According to HSE06 + transition-state theory with a kT/h prefactor, a Si dangling bond (backed by two Si and one Ge, a centre of the Pb family) near the interface of SiO2 on biaxially strained Si0.5Ge0.5(001) (in-plane lattice constant of Si) (0.9 Å into the Si0.5Ge0.5 from interface 1, total charge 0, reaction: Si• + H2O → Si-OH + H) (remark: one path at one site in one model; the bonds that change differ from those named; the released atom ends up bonded, not free; may include a change elsewhere in the stack; not checked against measurements) has a zero-point-corrected log10 of the reverse reaction rate in s⁻¹ at 125 °C of -0.5 and a zero-point-corrected log10 of the reverse reaction rate in s⁻¹ at 400 °C of 5.2.
According to ωB97X-D3(BJ), the transition state for the gas-phase protolysis reaction RhCl(CO)2 + CH3CH2OH → Rh(CH3CH2O)(CO)2 + HCl (reaction path with spin multiplicity 1) has a magnitude of the imaginary wavenumber of 441 cm^-1, an internuclear distance R(Rh–C) of the additional bond between the two reactant fragments of 2.37 angstrom, a Rh-C MBO (additional reactant–reactant bond) of 0.19, an internuclear distance R(Rh–H) of the additional bond between the two reactant fragments of 1.88 angstrom, a Rh-H MBO (additional reactant–reactant bond) of 0.22 and a Hirshfeld fragment charge (first reactant) of -0.07 e.
At the r2SCAN+rVV10 level, a Mo atom (bonded to 2 O and 2 Cl, and to S of the surface) of intact adsorbed MoO2Cl2 on bare zinc-blende ZnS(110) (surface concentration Γ = 0.82 nm⁻²) shows a Mo-O bond distance of 1.71 angstrom, a d_min(Mo–Cl) of 2.27 angstrom, a longest Mo–Cl bond length of 2.31 angstrom, a distance from adsorbate Mo to the bonded surface S atom of 2.67 angstrom and a vertical offset Δz from the highest non-H atom of the pre-adsorption surface of 1.8 angstrom.
At the HISS level, V_OH defect (one H inside an O vacancy) in a-In-Sn-Zn-O with In:Sn:Zn = 4:1:1 (remark: a learned potential made the glass; not checked against measurements; in r2SCAN it would probably ionise first at some sites) shows a site-to-site standard deviation of the lowest H hopping barrier, metal-to-metal hops, q = +1 of 0.67 eV and a σ over sites of the lowest single-hop barrier for metal-bonded H to hydroxyl, charge +1 of 0.41 eV.